First-principles data

r2SCAN meta-GGA gives a (100)-oriented Ag2 Ga2 S1 Se3 surface [No. 5] (slab thickness = 10.9 Å) a CBM depth below vacuum of 4.6 eV.

HSE06 hybrid DFT gives Li substituting for Au in TmNi4Au [F-43m] (1 in 4) (remark: doubtful: it includes the strain energy of another functional's geometry) a substitution energy E_sub of -8.1 eV.